DFT results

formula  symmetry  functional  remark  mean distance d_avg of the 2 nearest atoms from the Cu site [Å]
Cu2N2C2SO  Pm  rev-vdW-DF2  -  1.876
Cu3NO3Se  R3c  DFT-PBEsol  doubtful  1.856